compound  symmetry  case  functional  remark  result  experiment
intermetallic Mn2CuSn  Ama2, No. 40  (100) face, slab thickness = 4.3 Å  DFT (LDA)  -  work function 4.51 eV  -
Be6Te5Se  Cm, No. 8  -  DFT-PBE  -  energy of formation -0.43 eV/atom  -
wurtzite aluminium phosphide  P6_3mc, No. 186  (11-20) face, slab thickness = 3.9 Å  DFT (LDA)  -  ionization energy 6.16 eV  -
yttrium lutetium tantalum oxide YLuTa2O8  P2, No. 3  -  vdW-DF2  -  hole mass (harmonic mean over directions) 2.886 m_e  -
hafnium tin oxide HfSnO4  C2/m, No. 12  -  DFT-PBE  -  volume 14.2 Å³/atom  -
Si2GeSn  P3m1  B substituting for Si (next to 1 Si and 3 Sn), 1 in 18  DFT-PBE  -  substitution energy 0.47 eV  -
In2Ga2AlAs5  R3m  (11-20) surface, 8.4 Å film  HSEsol  -  ionization energy 5.47 eV  -
Si3CGe2  I-4m2, No. 119  -  DFT (LDA)  doubtful  density of states within about 0.2 eV of the Fermi level 0.070 states/eV per atom  -
intermetallic TaV4Cr  F-43m, No. 216  point defect Zr_Ta, 1 out of 4  DFT-PBE  -  lattice constant a 7.017 Å; mean distance from the doped site to its 16 nearest neighbours 2.973 Å; change in volume per atom 1.204 %  -
barium tin titanium oxide Ba2SnTiO6  Fm-3m, No. 225  point defect Hf_Sn, 1 out of 4  r2SCAN+rVV10  doubtful: it includes the strain energy of another functional's geometry  substitution energy -5.93 eV  -
quartz (silicon dioxide)  P3_221, No. 154  (0001) face, slab thickness = 9.2 Å  HSE06@PBE  -  computed band gap 5.51 eV  bulk SiO2 (α-quartz, P3121): band gap 8.9 eV
2H-SnS2  P-3m1  -  DFT (r2SCAN)  doubtful: it includes the strain energy of another functional's geometry  energy of formation -0.49 eV/atom  formation enthalpy -167 kJ/mol, or -0.577 eV/atom (298 K)
TiSiC2  P-4m2, No. 115  -  DFT-PBEsol  -  energy of mixing from SiC and TiC in the F-43m structure 171.6 meV/atom  -
Nb2Br5Cl3  Cm  -  r2SCAN+D3(BJ)-ATM  -  mean electron mass 2.11 m_e  -
CrMo3C2N2  P-6m2  -  DFT-PBEsol  -  density of states within about 0.2 eV of the Fermi level 0.355 states/eV per atom  -
Cu4Al3  R-3m  (11-20) surface, 4.0 Å film  DFT-PBE  -  density of states within about 0.2 eV of the Fermi level 0.357 states/eV per atom  -